{"compound": "CaPtP6", "space_group": "C2/m", "method": "DFT-r2SCAN", "E_form [eV atom⁻¹]": -0.50}